Calculated properties

compound; space group; case; functional; result; experimental value
USbSe; P4/nmm; -; r²SCAN+rVV10; "density 9.38 g/cm^3; energy relative to competing phases -106 meV per atom; cohesion energy 5.02 eV per atom; total DOS at the Fermi energy 0.58 per eV per atom"; -
antifluorite potassium selenide; -; -; r²SCAN+rVV10; "density 2.35 g/cm^3; energy relative to competing phases -174 meV per atom; cohesion energy 2.81 eV per atom"; density = 2.29 g/cm³, cohesive energy = 2.7 eV per atom (heats of formation)
Cl2CuFK; I4/mcm, tetragonal; -; r2SCAN meta-GGA; "density 3.17 g/cm^3; energy relative to competing phases 21 meV per atom; cohesion energy 3.33 eV per atom"; -
GaGeRe; I4mm, tetragonal; treated as non-magnetic; r2SCAN meta-GGA; "density 12.59 g/cm^3; cohesion energy 4.79 eV per atom; total DOS at the Fermi energy 0.013 per eV per atom"; -
MnP-type molybdenum monoarsenide; -; -; r²SCAN+rVV10; "density 8.80 g/cm^3; energy relative to competing phases 36 meV per atom; cohesion energy 4.82 eV per atom; total DOS at the Fermi energy 0.50 per eV per atom"; -
As3Mg2NbNi3; Imm2, orthorhombic; -; r2SCAN meta-GGA; "density 6.41 g/cm^3; energy relative to competing phases -15 meV per atom; cohesion energy 4.17 eV per atom"; -
Lu2Ru3Zn3; R-3m, rhombohedral; -; r2SCAN meta-GGA; "density 10.88 g/cm^3; energy relative to competing phases 154 meV per atom; cohesion energy 4.20 eV per atom; total DOS at the Fermi energy 0.42 per eV per atom"; -
LiB2N2; Immm; -; r2SCAN meta-GGA; "density 1.94 g/cm^3; energy relative to competing phases 76 meV per atom; cohesion energy 5.77 eV per atom"; -